Simulation summary

Within DFT-PBEsol, the (010) monoclinic ordered AlP0.5As0.5 surface (No. 8) (slab thickness = 6.0 Å) (remark: doubtful: it includes the strain energy of another functional's geometry) is found to have a surface energy of 0.95 J/m².
the (11-20) rhombohedral LiMoC2 surface (No. 166) (slab thickness = 9.2 Å) was studied in r²SCAN+rVV10 (remark: doubtful: it includes the strain energy of another functional's geometry), where its surface energy equals 1.29 J/m².
Within SevenNet-l3i5 (machine-learned potential), the (110) cubic LiZn surface (No. 221) (slab thickness = 10.7 Å) is found to have a surface energy of 0.43 J/m².
Within SevenNet-0 (machine-learned potential), the (010) monoclinic SnPbSi4Ge6 surface (No. 8) (slab thickness = 6.1 Å) is found to have a surface energy of 0.69 J/m².